r2SCAN meta-GGA predicts that potassium sodium platinum fluoride (KNaPtF6) in No. 149 has an effective mass of electrons in the (001) plane of 16 mₑ and a conduction-band effective mass along c of 9.3 mₑ.